Q: What does AM05 give for NaBi2TaO6 [R3, No. 146] (ε_biax = +1.5% in the (10-10) plane)?
A: The calculated band gap is 3.00 eV.

Task: estimate the HSE06 result for CsVN2 [Fd-3m, No. 227].
Answer: calculated band gap 1.29 eV